DFT results

Formula  Space group  System  Functional  Remark  Result
non-crystalline Ga-Zn oxide of metal composition Ga:Zn = 1:1  -  nearest metal to an H on metal at an O vacancy holding two H (charge +2)  LAK on r2SCAN geometries  such values missed their lab check; a learned potential made the glass; some sites include a lasting rearrangement of the glass  size of the quadrupole coupling C_Q of ⁷¹Ga (mean over 7 sites where that is Ga) 16.5 MHz; size of the quadrupole coupling C_Q of ⁷¹Ga (lowest of 7 sites where that is Ga) 10.2 MHz; size of the quadrupole coupling C_Q of ⁷¹Ga (highest of 7 sites where that is Ga) 25.8 MHz; scatter (1σ) of the size of the quadrupole coupling C_Q of ⁷¹Ga (over 7 sites where that is Ga) 5.4 MHz
CaF2  Fm-3m  interstitial F next to interstitial H, charge 0, C3v symmetry, local vibrational mode: the 2nd highest of 4, a bend or wag of H across its bond to F, 2-fold degenerate  r²SCAN  -  harmonic wavenumber 1161 cm-1; harmonic wavenumber (D in place of the defect's H) 832 cm-1
non-crystalline Ga-Zn oxide of metal composition Ga:Zn = 1:5  -  10 non-hydroxyl O atoms (those within 4 Å of the defect) at interstitial H (charge +1; as a hydroxyl; nearest metals Zn at 2.4 Å, Zn at 2.5 Å, Zn at 2.6 Å, Zn at 2.6 Å and Ga at 2.8 Å)  r²SCAN  not checked against measurements; a learned potential made the glass; without the cell's charged background, about 0.2 eV higher per unit of positive charge  mean initial-state O 1s binding-energy shift (relative to the same atoms without the defect) 0.16 eV
gas-phase ligand-exchange reaction MoO$_2$Br$_2$ + GeH$_4$ → MoH(O)$_2$Br + GeH$_3$Br  -  -  ωB97X-D3(BJ)  -  Mo-Br distance (reacting bond in the first reactant) 2.38 Å; Mo-Br Mayer bond order (reacting bond in the first reactant) 1.03; Hirshfeld charge on the Mo in the first reactant 0.83 e; Ge-H distance (reacting bond in the second reactant) 1.53 Å; Ge-H Mayer bond order (reacting bond in the second reactant) 0.96; Hirshfeld charge on the Ge in the second reactant 0.24 e
m-ZrO$_2$  -  Ga$_{Zr}$ defect, charge 0, spin 1/2, about C1 symmetry, nucleus: O with 3 Zr at 2.05 to 2.20 Å, 2.73 Å from the atom with the most spin  DD-PBE0 on HSE06 geometries  a lower, rearranged state exists; the sign means little, as η is near 1  quadrupole coupling eQVzz/h of ¹⁷O -1.23 MHz
clean RuAl(110)  -  ordered monolayer of C6H6O (R-OH → RO* + ½ H2, R = phenyl)  optB88-vdW on rev-vdW-DF2 geometries  this kind of calculation missed its lab check; r2SCAN+rVV10's magnetism here may be an artefact; at one density or more, a ring has leant over, and binds through its carbons  packing density with the lowest energy per molecule (out of 3.19 and 3.99) 3.19 molecules/nm²
V-doped SnO$_2$ (P42/mnm, 4.17% of Sn sites substituted, 1.1×10²¹ cm⁻³)  -  periodic dopants in charge state q = 0, undoped lattice parameters from r2SCAN, w/o SOC  HSE06 on r2SCAN geometries  not checked against measurements  calculated mean energy of the majority-spin V d level in the gap (above the valence band edge) 0.050 eV; calculated bottom of the majority-spin V d level in the gap (above the valence band edge) 0.04 eV; calculated top of the majority-spin V d level in the gap (above the valence band edge) 0.060 eV; filling of the majority-spin V d level in the gap 100 %; share on V of the majority-spin V d level in the gap 68 %
amorphous TiSi2O6  -  one He atom, at one cell's bottleneck, in a ring of 3 Ti, 4 Si and 7 O atoms, centred 2.07 Å from the nearest atom of the undisturbed glass, closest contact He to O 2.25 Å, at the transition state  r2SCAN+rVV10  a learned potential made the glass  harmonic wavenumber of the guest with the glass held still (highest mode) 460 cm-1; harmonic wavenumber of the guest with the glass held still (2nd highest mode) 230 cm-1